orthorhombic La5Sc (space group Cmmm)
functional: DFT (r2SCAN)
site moments (Sc): 0.74 μB

cubic Pu2TcH6 (space group Fm-3m)
functional: DFT (r2SCAN)
site moments (Pu): 4.87 μB
site moments (Tc): -0.13 μB

Fe2Zn (space group Cmcm)
functional: DFT (r2SCAN)
site moments (Zn): -0.08 μB

monoclinic Na2UNp2S6 (space group C2/m)
functional: r2SCAN+rVV10
site moments (U): 2.07 μB
site moments (Np): 3.56 μB